Compound	Symmetry	System	Theory	Remark	Result
ZrSnS4	Pmn21	-	HSE12s	-	calculated smallest direct gap 1.463 eV
(100)-oriented D022 NbAl3 surface	-	thickness t = 5.7 Å	rev-vdW-DF2	doubtful: it includes the strain energy of another functional's geometry	surface energy 2.21 J/m2